Simulation summary

r2SCAN run on AlAuTi2 (I4/mmm, tetragonal) finished: magnetic moment = 0.6 μB per atom
r2SCAN run on Hg3Rh2Sc3 (P-62m, hexagonal), (20-21) surface finished: surface energy per unit area = 1.2 J m⁻²
r²SCAN+rVV10, against HSE06's band edges run on GeI2 (R-3m, rhombohedral), interstitial hydrogen atom finished: ionisation energy of the defect's deepest level with respect to the closer band edge = 1.10 eV, position of the defect's donor level below E_CBM = 1.49 eV, energy of the defect's acceptor level (E_VBM = 0) = 1.10 eV, H⁺ interstitial formation energy at the valence band edge = 0.83 eV
r2SCAN run on ω-Ti finished: enthalpy of formation = 0.0 eV/atom